amorphous SiO2 surface bearing 4.1 OH groups per nm², tetrakis(dimethylamido)hafnium adsorbed on a full inhibitor layer of bis(dimethylamino)dimethylsilane (bound by SiMe2(NMe2)2 + H* → SiC4H12N* + C2H7N; 2.1 per nm²), less one molecule per cell,, surface cell area 1.45 nm², p = 10 Pa by transition-state theory on r2SCAN+rVV10 (remark: not checked against measurements; one patch of a glass that a learned potential made; the reference layer relaxed to a lower form; the slab has a lower form; with estimated vibrations) → log10 of the equilibrium fractional coverage of the molecular (non-dissociated) precursor state at 250 °C, ignoring its reactions -8.8
amorphous Al2O3 surface bearing 7.2 OH groups per nm², MoCl5 adsorbed on a full inhibitor layer of CF3C2H4SH (bound by CF3C2H4SH + OH* → C3H4SF3* + H2O; 2.7 per nm²), surface cell area 1.11 nm², p = 10 Pa by transition-state theory on HSE06-D3(BJ)//r2SCAN+rVV10 (remark: not checked against measurements; one patch of a glass that a learned potential made; the slab has a lower form; with estimated vibrations) → log10 of the equilibrium fractional coverage of the molecular (non-dissociated) precursor state at 400 °C, ignoring its reactions -1.5
clean ruthenium (0001) surface, tetrakis(dimethylamido)hafnium adsorbed on a full inhibitor layer of aniline (bound by aniline → C6H6N* + ½ H2; 1.9 per nm²), surface cell area 1.57 nm², p = 10 Pa by transition-state theory on optB88-vdW//r2SCAN+rVV10 (remark: not checked against measurements; with estimated vibrations) → log10 of the equilibrium fractional coverage of the molecular (non-dissociated) precursor state at 250 °C, ignoring its reactions -7.2
clean copper (111) surface, MoCl5 adsorbed on a full inhibitor layer of butanethiol (bound by BuSH → C4H9S* + ½ H2; 6.1 per nm²), surface cell area 1.48 nm², p = 10 Pa by transition-state theory on rev-vdW-DF2//r2SCAN+rVV10 (remark: not checked against measurements; the adsorbed precursor is ionized, so this holds only at about one per cell; with estimated vibrations) → log10 of the equilibrium fractional coverage of the molecular (non-dissociated) precursor state at 400 °C, ignoring its reactions -5.9
amorphous HfO2 with 6.7 OH per nm², H2O adsorbed on a full inhibitor layer of butanethiol (bound by BuSH + OH* → C4H9S* + H2O; 3.3 per nm²), 1.19 nm² cell, gas at 10 Pa by transition-state theory on optB88-vdW//r2SCAN+rVV10 (remark: r2SCAN+rVV10 missed its lab check on layers' densities and losses; one patch of a glass that a learned potential made) → log10 of the equilibrium fractional coverage of the molecular (non-dissociated) precursor state at 250 °C, ignoring its reactions -6.8
bare W(110), bis(tert-butylimido)bis(dimethylamido)molybdenum adsorbed on a full inhibitor layer of 3-hexyne (bound by hexyne → C6H9* + ½ H2; 3.4 per nm²), less one molecule per cell,, 1.48 nm² cell, gas at 10 Pa by transition-state theory on optB88-vdW//r2SCAN+rVV10 (remark: not checked against measurements; with estimated vibrations) → log10 of the equilibrium fractional coverage of the molecular (non-dissociated) precursor state at 250 °C, ignoring its reactions -5.6
non-crystalline Si3N4 with 4.3 surface NH2 and 4.3 surface NH per square nanometer, MoO2Cl2 adsorbed on a full inhibitor layer of pinacolborane (bound by HBpin + H* → BC6H12O2* + H2; 1.7 per nm²), surface cell area 1.16 nm², p = 10 Pa by transition-state theory on optB88-vdW//r2SCAN+rVV10 (remark: not checked against measurements; one patch of a glass that a learned potential made; the slab has a lower form; with estimated vibrations) → log10 of the equilibrium fractional coverage of the molecular (non-dissociated) precursor state at 400 °C, ignoring its reactions -7.8
bare TiN(100), dichlorodimethylsilane adsorbed, 1.16 nm² cell, gas at 10 Pa by transition-state theory on optB88-vdW//r2SCAN+rVV10 (remark: not checked against measurements) → log10 of the equilibrium fractional coverage of the molecular (non-dissociated) precursor state at 250 °C, ignoring its reactions -0.8
clean platinum (111) surface, MoCl5 adsorbed on a full inhibitor layer of ethanol (bound by EtOH → C2H5O* + ½ H2; 4.2 per nm²), less one molecule per cell,, surface cell area 1.67 nm², p = 10 Pa by transition-state theory on r2SCAN+rVV10 (remark: not checked against measurements; with estimated vibrations) → log10 of the equilibrium fractional coverage of the molecular (non-dissociated) precursor state at 400 °C, ignoring its reactions -0.8
Cu2O(100) with 5.6 bridging OH per nm² (a model of copper's native oxide), MoF6 adsorbed, 1.43 nm² cell, gas at 10 Pa by transition-state theory on r2SCAN+rVV10 (remark: not checked against measurements; a structure isn't fully relaxed; an electron probably moves on adsorption; the adsorbed molecule is an ion) → log10 of the equilibrium fractional coverage of the molecular (non-dissociated) precursor state at 250 °C, ignoring its reactions 0.0